CsKAgSb (P21/m), -2.4% isotropic strain within the (001) plane; MACE-MPA-0 (machine-learned potential) (remark: without LO-TO splitting); highest zone-center phonon frequency 188 cm-1
carbon (C) (R-3m); vdW-DF-C09 (remark: doubtful: the k-mesh, or the interpolation on it, may be too coarse; without LO-TO splitting); highest zone-center phonon frequency 1609 cm-1; vs measured: C (diamond, Fd-3m): highest zone-centre phonon 1331 cm⁻¹ (Raman)
beta-aluminium titanate (Cmcm), (100) biaxial strain, ε∥ = +1.5%, ε⊥ = 0; r²SCAN (remark: without LO-TO splitting); highest zone-center phonon frequency 864 cm-1
nickel(II) stannate (NiSnO3) (R-3); HSE (remark: without LO-TO splitting); highest zone-center phonon frequency 648 cm-1
ordered In0.8Al0.2N (Imm2), uniaxial [010] strain of +1.2%; SevenNet-l3i5 (machine-learned potential) (remark: without LO-TO splitting); highest zone-center phonon frequency 652 cm-1
Rb2NbF4 (I4/mmm); r²SCAN (remark: without LO-TO splitting); highest zone-center phonon frequency 498 cm-1
AuPbAs (P3m1), on the lattice of AuSnAs; GGA-PBEsol (remark: without LO-TO splitting); highest zone-center phonon frequency 174 cm-1
NbWS4 (C2/m); r2SCAN+rVV10 (remark: without LO-TO splitting); highest zone-center phonon frequency 406 cm-1
Pt3Al (Fm-3m), on the lattice of Cu3Al; PET-OMat-S (machine-learned potential) (remark: without LO-TO splitting); highest zone-center phonon frequency 346 cm-1
Ta2VCo2Ni (C2/m); GGA-PBEsol (remark: without LO-TO splitting); highest zone-center phonon frequency 364 cm-1
LiVI3 (P63/mmc); B3LYP (remark: not the ground state; without LO-TO splitting); highest zone-center phonon frequency 218 cm-1
Ag2GeTe2S (Cmc21), pressurized to 3 GPa; r²SCAN (remark: without LO-TO splitting); highest zone-center phonon frequency 338 cm-1